Task: estimate the r2SCAN result for Ba2Mg3Zn (space group R-3m).
Answer: cell volume per atom 32 Å³ per atom

Task: estimate the r2SCAN result for Ho2Cu2In (space group P4/mbm).
Answer: average volume of holmium atoms by Bader partitioning 17.1 Å3, average volume of copper atoms by Bader partitioning 20.2 Å3 and average volume of indium atoms by Bader partitioning 28.0 Å3

Task: estimate the r2SCAN result for CaMgPtSn (space group Cmc21).
Answer: computed band gap including spin-orbit coupling 0.00 eV

Task: estimate the HSE06 result for ZrRuI6 (space group P31m).
Answer: computed smallest direct gap 2.42 eV, computed band gap including spin-orbit coupling 2.21 eV and computed minimum direct band gap with spin-orbit coupling 2.36 eV

Task: estimate the r2SCAN result for La2CuPtO6 (space group C2/m).
Answer: bulk modulus K 152 GPa

Q: What does r2SCAN+rVV10 give for K4Re2OCl10 (space group I4/mmm)?
A: The average K Bader charge is 0.88 e, the average Re Bader charge is 1.90 e, the average O Bader charge is -1.02 e and the average Cl Bader charge is -0.63 e.

Task: estimate the r2SCAN+rVV10 result for Cs6H2BrF3 (space group C2/m).
Answer: splitting of the top two valence bands 0.00 eV

Q: What does r2SCAN+U+rVV10 give for Na6TiI8 (space group R-3m)?
A: The in-plane electron effective mass m*_ab is 8.7 m₀ and the effective electron mass in the c direction is 23 m₀.

Q: What does r2SCAN+rVV10 give for Ba6As2NBr3 (space group C2/m)?
A: The Ba 5p orbital occupancy per atom is 6.0, the VBM-referenced center of mass of the occupied Ba 5p partial DOS is -12.85 eV, the As 4s orbital occupancy per atom is 1.8, the VBM-referenced center of mass of the occupied As 4s partial DOS is -8.33 eV, the As 4p orbital occupancy per atom is 4.9 and the VBM-referenced center of mass of the occupied As 4p partial DOS is -0.40 eV.

Q: What does r2SCAN give for Zr8CO3 (space group C2/m)?
A: The bulk modulus K is 161 GPa.

Q: What does r2SCAN+rVV10 give for K2Tl3InCl6 (space group C2/m)?
A: The magnitude of the In quadrupole coupling constant is 15.8 MHz and the highest NQR transition frequency for In is 2.60 MHz.

Task: estimate the r2SCAN result for BaCaPtGa (space group Amm2).
Answer: ε_2^inter(0.5 eV) 43, ε_2^inter(0.75 eV) 36, ε_2^inter(1 eV) 21, ε_2^inter(1.25 eV) 14, ε_2^inter(1.5 eV) 14 and ε_2^inter(2 eV) 14

Task: estimate the r2SCAN result for HfCr2Pt9 (space group P4/mmm).
Answer: NN Cr–Pt separation 2.72 angstrom, Pt–Pt nearest-neighbor distance 2.77 angstrom and NN Hf–Pt separation 2.79 angstrom

Q: What does r2SCAN give for Sr3Th3PuN8 (space group R-3m)?
A: The unsigned on-site spin magnetic moment (Pu, w/ SOC) is 2.09 μ_B.

Q: What does r2SCAN give for LaFeCoP2 (space group I-4m2)?
A: The ε_2^inter(0.5 eV) is 50, the ε_2^inter(0.75 eV) is 28, the ε_2^inter(1 eV) is 29, the ε_2^inter(1.25 eV) is 22, the ε_2^inter(1.5 eV) is 17 and the ε_2^inter(2 eV) is 18.

Q: What does r2SCAN give for aluminium monoxycarbide (Al2CO) (space group P-4m2)?
A: The cell volume per atom is 11 Å³ per atom.